First-principles data

Task: estimate the r2SCAN0 result for DyFeO3 orthoferrite (remark: 4f moments left out).
Answer: Fe spin moment 4.06 μ_B

Q: What does G0W0 from PBE give for monoclinic Ta2K3AsSe11 [Cc, monoclinic] (based on the r²SCAN-rVV10 crystal structure)?
A: The theoretical smallest direct gap is 2.19 eV.